{"compound": "hydrogen-terminated Si₀.₅Ge₀.₅ (100)-(2×1) with singly capped dimer atoms, modified by adding 4.9 × 10¹⁴ cm⁻² of HCl", "system": "recoil ejection of H from the surface, 1.22 nm² slab at 0 K, H launched along the outward normal from 1.98 Å below the top atom, 1 bond to substrate Ge", "method": "r2SCAN meta-GGA", "remark": "Bader's method divides the host's own bonds unreliably", "mean Bader charge of the Ge bonded to it (before the kick) [e]": 0.58}